Calculated properties

## a-InGaZnO4 (cooling rate 270 K/ps), O atom (bonded to 1 In and 2 Ga; 3.71 Å from the defect) at an O vacancy holding one H (charge +1; as H on metal; the missing O was bonded to 1 In, 1 Ga and 2 Zn; nearest metals Ga at 1.9 Å, Zn at 2.4 Å, Zn at 2.5 Å, In at 2.8 Å and Ga at 3.3 Å)
LAK on r2SCAN geometries results
remark: such values missed their lab check; a learned potential made the glass
¹⁷O quadrupolar coupling constant C_Q: 4.95 MHz